Computed values

| crystal | space group | method | stiffness matrix element C44 [GPa] | Hill-averaged Poisson ratio | longitudinal sound velocity v_l (polycrystalline) [km s⁻¹] | transverse acoustic velocity v_T in polycrystalline form [km s⁻¹] | θ_D from elastic constants [K] |
|---|---|---|---|---|---|---|---|
| Rb₂CsNbO₄ | I4̄2m, No. 121 | SevenNet-0+D3(BJ) (machine-learned potential) | 12.46 | 0.369 | 3.419 | 1.559 | 179.8 |